DFT results

1. rock salt zirconium nitride: WC average DOS within approximately ±0.2 eV of the Fermi level 0.334 states/eV per atom, average Fermi velocity 10.17 10⁵ m/s
2. HfZr2N3 (P-3m1), (10-10) surface, 5.5 Å film: DFT (PBEsol) average DOS within approximately ±0.2 eV of the Fermi level 0.503 states/eV per atom
3. monoclinic PdTa2S2Se4 (Cm, #8), two-dimensional structure, layer number N = 1: DFT (PBEsol) average DOS within approximately ±0.2 eV of the Fermi level 0.145 states/eV per atom
4. L12 LaPd3 (Pm-3m, #221), (1 1 1) surface plane, 4.8 Å thick film: optB88-vdW average DOS within approximately ±0.2 eV of the Fermi level 0.360 states/eV per atom
5. Ag3Zn, (111) slab, thickness ≈ 9 Å, Sn substituted for the outermost Ag: WC (remark: doubtful) average DOS within approximately ±0.2 eV of the Fermi level 0.294 states/eV per atom
6. MoReSe4 (Cm), sheet, 2 layers: PBE+D3(BJ) average DOS within approximately ±0.2 eV of the Fermi level 0.431 states/eV per atom
7. rock salt hafnium nitride, (0 0 1) surface plane, 11.2 Å thick film: BLYP average DOS within approximately ±0.2 eV of the Fermi level 0.318 states/eV per atom
8. MoCo2B4, (001) film, about 12 Å thick, with Ni for the outermost Co: DFT-LDA average DOS within approximately ±0.2 eV of the Fermi level 0.265 states/eV per atom
9. rhombohedral magnesium silicon phosphide (R-3m, #166), (10-10) surface plane, 7.1 Å thick film: r2SCAN meta-GGA (remark: doubtful) average DOS within approximately ±0.2 eV of the Fermi level 0.252 states/eV per atom
10. hexagonal ScAuGe (P63mc, #186): r²SCAN+SOC average DOS within approximately ±0.2 eV of the Fermi level 0.282 states/eV per atom
11. tetragonal RhAl3 (P4/mmm, #123), (1 1 0) surface plane, 8.1 Å thick film: DFT (PBE) average DOS within approximately ±0.2 eV of the Fermi level 0.560 states/eV per atom
12. L12 Pd3Fe: DFT (PBEsol) (remark: doubtful) average DOS within approximately ±0.2 eV of the Fermi level 0.945 states/eV per atom
13. Ni2Cu3, (001) slab, ~13 Å slab cut parallel to {110} of the cubic parent structure, with Co occupying the outermost Ni sites: DFT (PBE) (remark: doubtful) average DOS within approximately ±0.2 eV of the Fermi level 1.240 states/eV per atom, spin polarisation in the vicinity of the Fermi level -58.47 %
14. HfNi2Si2 (I4/mmm), (100) surface, 3.7 Å film: WC average DOS within approximately ±0.2 eV of the Fermi level 0.612 states/eV per atom
15. hexagonal CoAg (P-6m2, #187), (11-20) surface plane, 8.1 Å thick film: DFT-LDA average DOS within approximately ±0.2 eV of the Fermi level 1.112 states/eV per atom, spin polarisation in the vicinity of the Fermi level -67.76 %, maximum spin magnetic moment on a single atom 1.768 μB
16. orthorhombic PtNiSi2 (Pmn21, #31), (1 0 0) surface plane, 10.6 Å thick film: DFT (PBEsol) average DOS within approximately ±0.2 eV of the Fermi level 0.364 states/eV per atom
17. monoclinic CuAl6 (C2/m, #12), (1 0 0) surface plane, 8.9 Å thick film: DFT (PBE) (remark: doubtful) average DOS within approximately ±0.2 eV of the Fermi level 0.353 states/eV per atom
18. trigonal NiCuSb2 (P-3m1, #164), (10-10) surface plane, 3.5 Å thick film: DFT (PBEsol) average DOS within approximately ±0.2 eV of the Fermi level 0.472 states/eV per atom
19. Fe3Sn (P63/mmc), (0001) surface, 6.4 Å film: DFT (PBEsol) (remark: doubtful) average DOS within approximately ±0.2 eV of the Fermi level 0.708 states/eV per atom, spin polarisation in the vicinity of the Fermi level -27.22 %
20. rhombohedral In2CuIrSn2 (R-3m, #166), (11-20) surface plane, 9.0 Å thick film: DFT-LDA (remark: doubtful) average DOS within approximately ±0.2 eV of the Fermi level 0.468 states/eV per atom
21. orthorhombic copper germanium selenide (Imm2, #44): DFT (PBE) average DOS within approximately ±0.2 eV of the Fermi level 0.149 states/eV per atom
22. tetragonal RhNiAl2 (P4/mmm, #123): DFT-LDA average DOS within approximately ±0.2 eV of the Fermi level 0.413 states/eV per atom, average Fermi velocity 4.864 10⁵ m/s
23. PtSeTe (P3m1), sheet, 2 layers: DFT (PBEsol) average DOS within approximately ±0.2 eV of the Fermi level 0.227 states/eV per atom
24. tetragonal RhAuPb4 (I422, #97), (1 0 0) surface plane, 7.1 Å thick film: DFT (PBEsol) average DOS within approximately ±0.2 eV of the Fermi level 0.545 states/eV per atom
25. oP10-iron tetraboride, (0 1 0) surface plane, 5.3 Å thick film: DFT (PBEsol) (remark: doubtful) average DOS within approximately ±0.2 eV of the Fermi level 0.478 states/eV per atom
26. TaO2 (I41/amd), (110) surface, 4.3 Å film: DFT (PBEsol) average DOS within approximately ±0.2 eV of the Fermi level 0.353 states/eV per atom
27. platinum, (111) slab, thickness ≈ 14 Å, Au substituted for the outermost Pt: DFT (PBEsol) average DOS within approximately ±0.2 eV of the Fermi level 1.231 states/eV per atom
28. monoclinic NiPt (C2/m, #12), (1 0 0) surface plane, 4.4 Å thick film: DFT (PBE) average DOS within approximately ±0.2 eV of the Fermi level 1.799 states/eV per atom, spin polarisation in the vicinity of the Fermi level -67.13 %, maximum spin magnetic moment on a single atom 0.915 μB
29. Si3CSn2 (Imm2): DFT (PBEsol) average DOS within approximately ±0.2 eV of the Fermi level 0.136 states/eV per atom
30. TaC (F-43m), (110) surface, 8.5 Å film: DFT (PBEsol) average DOS within approximately ±0.2 eV of the Fermi level 0.348 states/eV per atom
31. monoclinic NiCu5 (P2/m, #10), (0 0 1) surface plane, 18.7 Å thick film: DFT (PBE) average DOS within approximately ±0.2 eV of the Fermi level 0.478 states/eV per atom
32. tetragonal CaGaN (P4/nmm, #129), (1 0 0) surface plane, 8.8 Å thick film: DFT (PBEsol) average DOS within approximately ±0.2 eV of the Fermi level 0.197 states/eV per atom